First-principles data

formula & symmetry & system & method & remark & result \\
\hline
a-In–Ga–Zn–O with cation ratio In:Ga:Zn = 1:2:1 & - & In atom (bonded to 6 O at 2.06 to 2.47 Å), defect-free, quenched sample 3 & DFT-r2SCAN & such values missed their lab check, which had only other elements; a learned potential made the glass & indium-115 quadrupolar coupling C_Q 268 MHz; quadrupolar asymmetry parameter η$_{Q}$ 0.88 \\
one Hf atom on suspended single-layer 1T-SnS$_{2}$ with a closest-spaced pair of V_S, one per face & - & - & rev-vdW-DF2 on r²SCAN+rVV10 geometries & the same calculation in r2SCAN+rVV10 missed its lab check; a lower state that displaces an atom of the sheet isn't counted & adsorption energy at the most stable site, relative to the isolated atom (positive = bound) 7.53 eV; energy relative to an adatom on the pristine sheet at its deepest site -0.66 eV \\
O vacancy with 2 added H atoms near the amorphous HfO$_{2}$/amorphous InGaZn$_{4}$O$_{7}$ interface & - & 1.8 Å into the amorphous HfO2 from interface 1 & DFT-r2SCAN & one site in one model; the defect moves or rebonds away from this site; a lower structure may be missing; the passivant doesn't stay bonded at the defect; not checked against measurements & binding energy relative to 2 separated H interstitials 4.7 Å deep in amorphous HfO$_{2}$ (positive for binding), with the Fermi level at the a-InGaZn$_{4}$O$_{7}$ VBM -2.20 eV; BE (positive if bound) vs. 2 separate interstitial H 4.7 Å into a-HfO$_{2}$, E$_{F}$ at the a-InGaZn$_{4}$O$_{7}$ gap centre -2.20 eV; BE (positive if bound) vs. 2 separate interstitial H 4.7 Å into a-HfO$_{2}$, E$_{F}$ set at the a-InGaZn$_{4}$O$_{7}$ CBM -2.20 eV \\
(110) facet of ZnF$_{2}$ & - & reaction Zn* + 2 F* + HCOOH(g) → Zn vacancy + ZnF(HCOO)(g) + HF(g) at a top Zn atom (originally bonded to 5 F), 1.65 nm² cell & RPBE//r²SCAN+rVV10 & r2SCAN+rVV10 missed its lab check on which materials etch & overall reaction energy per atom removed 1.81 eV \\
a-In–Ga–Zn–O with cation ratio In:Ga:Zn = 1:3:2 & - & O atom (bonded to 2 Ga and 1 Zn at 1.86 to 1.90 Å), defect-free, quenched sample 3 & HSE06 on r²SCAN geometries & such values missed their lab check; a learned potential made the glass & C_Q(¹⁷O) 6.36 MHz \\
amorphous In-Ga oxide (In:Ga = 1:5) & - & O atom (bonded to 3 Ga; 3.14 Å from the defect) at interstitial H (charge +1; as a hydroxyl; nearest metals Ga at 2.5 Å, Ga at 2.5 Å, Ga at 2.7 Å, Ga at 2.8 Å and Ga at 3.1 Å) & HSE06 on r²SCAN geometries & such values missed their lab check; a learned potential made the glass & C_Q(¹⁷O) 3.59 MHz \\
bixbyite diindium trioxide & Ia$\bar{3}$ & O vacancy, charge +1, spin 1/2, about C1 symmetry, nucleus: In with 5 O at 2.08 to 2.19 Å, with the most spin & PBEsol on HSE06 geometries & probably depends on the cell's size; the isotropic part lacks core polarization & ¹¹⁵In isotropic hyperfine constant 560 MHz; ¹¹⁵In dipolar hyperfine coupling T (A∥ = A$_{iso}$ + 2T) 8.65 MHz \\
the reaction Ru(C6H6)* → Ru* + C6H6* on Ru/Si-terminated CsCl-type RuSi(110) & - & - & rev-vdW-DF2 & this method missed its lab check; only an estimate, as no saddle converged & activation barrier relative to the adsorbed reactant 1.87 eV \\
O solute at the Σ13(431)[$\bar{1}$11] symmetric tilt grain boundary of fcc Cu & - & substituting for Cu, 1.02 solute atoms per nm² & LAK + Landauer transport & the same calculation in r2SCAN missed its lab check on pure metals' clean boundaries; may not be converged & excess specific resistance relative to the clean boundary 0.14 fΩ m²; resistance-area product 0.287 fΩ m²; mean electron reflection probability 24.9 %; Landauer conductance per unit area 0.8678 ×10¹⁵ S/m² \\
Mo(110): cyclo[C(CH$_{2}$CH$_{2}$)CHCHCHCH]* → cyclo[C(CHCH$_{2}$)CHCHCHCH]* + H* & - & - & RPBE//rev-vdW-DF2 & not checked against measurements & ΔE of reaction with adsorbates at infinite separation -0.80 eV \\
gaseous PhOMe⁺ & - & doublet, cation of: anisole & ωB97X-D3(BJ) & - & net Hirshfeld charge on the CH$_{3}$ fragment 0.28 e; Hirshfeld atomic charge of O -0.02 e; Hirshfeld partial atomic charge on the carbon without a bonded hydrogen neighbour 0.17 e; lowest net charge of one CH group from Hirshfeld population analysis 0.08 e; highest Hirshfeld charge on any CH group 0.17 e; Hirshfeld spin on the CH$_{3}$ unit 0.02 \\
amorphous In-Zn-O with In:Zn = 1:2 & - & O atom (neighbours Zn at 1.97 Å (which has 4 O), Zn at 2.00 Å (4 O), Zn at 2.02 Å (5 O), In at 2.09 Å (4 O); 3.1 Å from the defect) at an O vacancy (charge +1; the missing O was bonded to 2 In and 2 Zn; nearest metals In at 2.0 Å, Zn at 2.1 Å, In at 2.2 Å, Zn at 2.9 Å and Zn at 3.5 Å) & DFT-r2SCAN & a learned potential made the glass; it may ionize in a larger cell; this form is never the stable one in HSE06 & s-projected atomic spin population (PAW sphere) 0.004 electrons; atomic p spin population (PAW sphere) 0.033 electrons \\